Calculated properties

r2SCAN on HSE06 geometries run on zinc-blende GaAs in F-43m, Ga on As's site next to O on As's site, charge 0, spin 1/2, about C1 symmetry, nucleus: Ga with 4 Ga at 2.37 to 2.50 Å, part of the defect and with the most spin (remark: the isotropic part lacks core polarization; in a test radical the isotropic part was over 25% off the all-electron value) finished: ⁶⁹Ga isotropic hyperfine coupling = -83.4 MHz, axial hyperfine coupling constant b of ⁶⁹Ga (with A∥ = a + 2b) = 77.7 MHz
PBE0-D3(BJ) on r2SCAN+rVV10 geometries run on amorphous SnO2, reaction Sn-O + H2 → Sn-H + H-O of one molecule with one Sn-O bond, at one 2.03 Å bond picked as typical, with the attacked Sn bonded to 6 O, and the leaving O to 3 Sn at angles of 107° and 127° to the bond (remark: a learned potential made the glass) finished: computed band gap at Γ of the host cell before the molecule is added = 3.02 eV, computed zone-centre energy gap of the cell before the neighbouring molecule reacts = 3.13 eV
RPBE run on a regular Si-O bond near the interface of HfO2/SiO2 on Si(110), 1.0 Å into the amorphous SiO2 from interface 1, the upper (110) face of Si against SiO2, total charge 0, reaction: among the atoms of Si-O + H2O, a step that breaks O-H and forms O-H, O-Hf and Si-O (remark: one path at one site in one model; a more direct path may be much lower; may include a change elsewhere in the stack; not checked against measurements) finished: forward energy barrier = 0.70 eV, energy of the transition state relative to the final state = 0.31 eV
HSE06 on r2SCAN+rVV10 geometries run on antipolar orthorhombic (Pbca) Hf0.5Zr0.5O2 with Sr on 6.25% of the cation sites and Ta on 12.5% of the cation sites, stress-free, one quasi-random Hf13Zr13Ta4Sr2O64 cell (remark: not checked against measurements) finished: HOMO energy relative to the polar Pca2_1 phase, anion-aligned = 0.36 eV, conduction band minimum relative to that of the polar Pca21 phase (aligned at the anions) = -0.15 eV